| compound | space group | system | method | remark | result |
|---|---|---|---|---|---|
| β-Ga<sub>2</sub>O<sub>3</sub> | C2/m | vacancy on the O sublattice, fourfold O site, charge +2, no free-carrier scattering, 1e20 defects/cm³ | HSE06 (partly with r²SCAN force constants) + T-matrix and Boltzmann transport | the same calculation in r2SCAN missed its lab check on dopants that give free carriers; the defect's scattering is probably a little low; the longest shear waves are probably too slow; a lower structure may have been missed; this charge state may not be the stable one | mean phonon-defect scattering rate (1 THz) 0.68 ns⁻¹ |
| zinc-blende InP | F-43m | Li on In's site, charge -2, no free-carrier scattering, 1e20 defects/cm³ | HSE06 (partly with r²SCAN force constants) + T-matrix and Boltzmann transport | the same calculation in r2SCAN missed its lab check on dopants that give free carriers; the defect's scattering is probably a little low; the change in the bonds probably reaches beyond the atoms calculated | mean phonon-defect scattering rate (0.5 THz) 0.094 ns⁻¹; mean phonon-defect scattering rate (1 THz) 1.8 ns⁻¹; mean phonon-defect scattering rate (1.5 THz) 15 ns⁻¹; mean phonon-defect scattering rate (2 THz) 44 ns⁻¹; mean phonon-defect scattering rate (3 THz) 100 ns⁻¹ |
| 3C-SiC | F-43m | interstitial Al atom, charge +3, no free-carrier scattering, 1e20 defects/cm³ | HSE06 (partly with r²SCAN force constants) + T-matrix and Boltzmann transport | the same calculation in r2SCAN missed its lab check on dopants that give free carriers; the defect's scattering is probably a little low | mean phonon-defect scattering rate (2 THz) 0.13 ns⁻¹; mean phonon-defect scattering rate (3 THz) 0.75 ns⁻¹; mean phonon-defect scattering rate (4 THz) 2.8 ns⁻¹; mean phonon-defect scattering rate (6 THz) 21 ns⁻¹; mean phonon-defect scattering rate (8 THz) 120 ns⁻¹; mean phonon-defect scattering rate (12 THz) 210 ns⁻¹ |
| C | Fd-3m | substitutional Ni atom, charge -1, 3 unpaired electrons, no free-carrier scattering, 1e20 defects/cm³ | r²SCAN + T-matrix and Boltzmann transport | this method missed its lab check on dopants that give free carriers; leaves out scattering by the defect's spin or reorientation | mean phonon-defect scattering rate (4 THz) 1.3 ns⁻¹; mean phonon-defect scattering rate (6 THz) 18 ns⁻¹; mean phonon-defect scattering rate (8 THz) 670 ns⁻¹; mean phonon-defect scattering rate (12 THz) 67 ns⁻¹; mean phonon-defect scattering rate (16 THz) 100 ns⁻¹; mean phonon-defect scattering rate (24 THz) 100 ns⁻¹ |
| β-Si<sub>3</sub>N<sub>4</sub> | P6<sub>3</sub>/m | interstitial Li atom, charge +1, no free-carrier scattering, 1e20 defects/cm³ | r²SCAN + T-matrix and Boltzmann transport | this method missed its lab check on dopants that give free carriers; the defect's scattering is probably a little low; this method makes the pure crystal's conductivity far too high; rough, as an atom is too loosely held to be harmonic | mean phonon-defect scattering rate (2 THz) 0.12 ns⁻¹; mean phonon-defect scattering rate (3 THz) 26 ns⁻¹; mean phonon-defect scattering rate (4 THz) 2.7 ns⁻¹; mean phonon-defect scattering rate (6 THz) 5.6 ns⁻¹; mean phonon-defect scattering rate (8 THz) 54 ns⁻¹; mean phonon-defect scattering rate (12 THz) 9.3 ns⁻¹ |
| MgO | Fm-3m | Au on Mg's site, charge -1, no free-carrier scattering, 1e20 defects/cm³ | PBEsol (partly with r²SCAN force constants) + T-matrix and Boltzmann transport | the same calculation in r2SCAN missed its lab check on dopants that give free carriers; the defect's scattering is probably a little low | mean phonon-defect scattering rate (2 THz) 56 ns⁻¹; mean phonon-defect scattering rate (3 THz) 14 ns⁻¹; mean phonon-defect scattering rate (4 THz) 23 ns⁻¹; mean phonon-defect scattering rate (6 THz) 60 ns⁻¹; mean phonon-defect scattering rate (8 THz) 130 ns⁻¹; mean phonon-defect scattering rate (12 THz) 190 ns⁻¹ |
| O1 Zn1 | - | Sb atom occupying a Zn lattice site, charge +3, no free-carrier scattering, 1e20 defects/cm³ | PBEsol (partly with r²SCAN force constants) + T-matrix and Boltzmann transport | the same calculation in r2SCAN missed its lab check on dopants that give free carriers; the defect's scattering is probably a little low; the change in the bonds probably reaches beyond the atoms calculated; the longest shear waves are probably too slow | mean phonon-defect scattering rate (0.5 THz) 0.70 ns⁻¹; mean phonon-defect scattering rate (1 THz) 15 ns⁻¹ |
| As1 Ga1 | - | W atom occupying a Ga lattice site, charge +1, 2 unpaired electrons, no free-carrier scattering, 1e20 defects/cm³ | r²SCAN + T-matrix and Boltzmann transport | this method missed its lab check on dopants that give free carriers; the defect's scattering is probably a little low; leaves out scattering by the defect's spin or reorientation | mean phonon-defect scattering rate (0.5 THz) 0.044 ns⁻¹; mean phonon-defect scattering rate (1 THz) 0.94 ns⁻¹; mean phonon-defect scattering rate (1.5 THz) 9.3 ns⁻¹; mean phonon-defect scattering rate (2 THz) 46 ns⁻¹; mean phonon-defect scattering rate (3 THz) 33 ns⁻¹; mean phonon-defect scattering rate (4 THz) 22 ns⁻¹ |
| rutile SnO2 | P42/mnm | Li on Sn's site, charge -3, no free-carrier scattering, 1e20 defects/cm³ | r²SCAN + T-matrix and Boltzmann transport | this method missed its lab check on dopants that give free carriers; the defect's scattering is probably a little low | mean phonon-defect scattering rate (1.5 THz) 2.8 ns⁻¹; mean phonon-defect scattering rate (2 THz) 9.5 ns⁻¹; mean phonon-defect scattering rate (3 THz) 73 ns⁻¹; mean phonon-defect scattering rate (4 THz) 94 ns⁻¹; mean phonon-defect scattering rate (6 THz) 150 ns⁻¹; mean phonon-defect scattering rate (8 THz) 120 ns⁻¹ |
| c-BN | - | As atom occupying a N lattice site, neutral, 1e20 defects/cm³ | HSE06 (partly with r²SCAN force constants) + T-matrix and Boltzmann transport | the same calculation in r2SCAN missed its lab check | mean phonon-defect scattering rate (3 THz) 0.65 ns⁻¹; mean phonon-defect scattering rate (4 THz) 2.5 ns⁻¹; mean phonon-defect scattering rate (6 THz) 29 ns⁻¹; mean phonon-defect scattering rate (8 THz) 390 ns⁻¹; mean phonon-defect scattering rate (12 THz) 110 ns⁻¹; mean phonon-defect scattering rate (16 THz) 110 ns⁻¹ |
| Ga1 N1 | - | Mg atom occupying a Ga lattice site, charge -1, no free-carrier scattering, 1e20 defects/cm³ | r²SCAN + T-matrix and Boltzmann transport | this method missed its lab check on dopants that give free carriers; the defect's scattering is probably a little low | mean phonon-defect scattering rate (1 THz) 0.036 ns⁻¹; mean phonon-defect scattering rate (1.5 THz) 0.17 ns⁻¹; mean phonon-defect scattering rate (2 THz) 0.52 ns⁻¹; mean phonon-defect scattering rate (3 THz) 2.5 ns⁻¹; mean phonon-defect scattering rate (4 THz) 7.9 ns⁻¹; mean phonon-defect scattering rate (6 THz) 35 ns⁻¹ |
| zinc-blende AlP | F-43m | Sn atom occupying a P lattice site, charge -1, no free-carrier scattering, 1e20 defects/cm³ | HSE06 (partly with r²SCAN force constants) + T-matrix and Boltzmann transport | the same calculation in r2SCAN missed its lab check on dopants that give free carriers; the defect's scattering is probably a little low | mean phonon-defect scattering rate (1 THz) 0.55 ns⁻¹; mean phonon-defect scattering rate (1.5 THz) 5.3 ns⁻¹; mean phonon-defect scattering rate (2 THz) 67 ns⁻¹; mean phonon-defect scattering rate (3 THz) 110 ns⁻¹; mean phonon-defect scattering rate (4 THz) 110 ns⁻¹; mean phonon-defect scattering rate (6 THz) 100 ns⁻¹ |